First-principles data

According to HSE06, Hf on La's site next to Y on La's site in hexagonal La2O3 (space group P-3m1) (charge 0, spin 1/2, about C1 symmetry, nucleus: La with 7 O at 2.37 to 3.11 Å, 3.62 Å from the atom with the most spin) (remark: the isotropic part lacks core polarization) has an isotropic ¹³⁹La hyperfine coupling a of 51.9 MHz and an axial ¹³⁹La hyperfine coupling b (A∥ = a + 2b) of 7.64 MHz.